Calculations on a single adsorbed Cu atom on Cu(100) surface-alloyed with Mn to 25% of the top layer with transition-state theory on PBEsol (remark: not checked against measurements; the added element's arrangement is assumed) yield a per-path rate constant for hopping in the lowest-barrier direction at 25 °C of 130 s⁻¹, a per-path rate constant for hopping in the lowest-barrier direction at 100 °C of 17000 s⁻¹, a per-path rate constant for hopping in the lowest-barrier direction at 250 °C of 4.2e+06 s⁻¹ and a per-path rate constant for hopping in the lowest-barrier direction at 400 °C of 8.9e+07 s⁻¹.
With RPBE on r2SCAN+rVV10 geometries, we obtain for lone cobalt atom on a free-standing one-layer 1T-PtSe2 membrane with one missing Se atom in the top face (remark: not checked against measurements; from below, a trap on the path costs more to leave; assumes that the spin changes freely) a permeation barrier through the sheet from the upper side, relative to the adsorption site where the atom lands of 1.70 eV and a through-sheet diffusion barrier from below, starting at the landing site of 0.82 eV.